First-principles data

We ran DFT-PBEsol on NaLaZr₂O₆ [Imm2, orthorhombic] and found that its volume is 13.4 Å³/atom.

When titanium dioxide [P3₁21, trigonal] is calculated with WC (remark: doubtful), the hole mass (harmonic mean over directions) is 1.628 m_e. Experiment gives TiO2 (anatase, I41/amd) a hole mass of 0.8 m_e.

When Na2TeO [P31m] is calculated with MACE-MPA-0 (machine-learned potential), the shear modulus (Hill average) is 9.31 GPa, the Young's modulus (Hill average) is 24.64 GPa, the elastic constant C11 is 40.44 GPa, the elastic constant C12 is 14.99 GPa, the elastic constant C13 is 9.30 GPa and the elastic constant C33 is 62.23 GPa.

When low cristobalite (silica) ((001)-plane biaxial strain: -0.75%) is calculated with DFT-PBEsol, the lattice constant a is 5.008 Å, the lattice constant c is 7.017 Å, the density is 2.267 g/cm³, the mean distance to the nearest neighbour is 1.620 Å, the shortest distance from Si to its first shell of neighbours is 1.620 Å and the longest distance from Si to its first shell of neighbours is 1.621 Å. In experiments on unstrained SiO2 (low cristobalite, P41212), the density is 2.3 g/cm³ (296 K). In experiments on unstrained SiO2 (α-cristobalite, P41212), a = 4.957, c = 6.89 Å.